{"compound": "Na4CaBi2 intermetallic", "space_group": "R-3m", "method": "PET-MAD-S 1.6 (machine-learned potential)", "shear modulus (Hill average) [GPa]": 13.31, "Young's modulus (Hill average) [GPa]": 33.44, "Poisson's ratio (Hill average)": 0.256, "longitudinal speed of sound in a polycrystal [km/s]": 3.057, "transverse speed of sound in a polycrystal [km/s]": 1.750, "elastic Debye temperature [K]": 186.2}
{"compound": "Co8P8Te5Se3", "space_group": "P1", "system": "-1% biaxial strain in the (001) plane", "method": "HSE", "longest distance from Se to its first shell of neighbours [Å]": 2.541}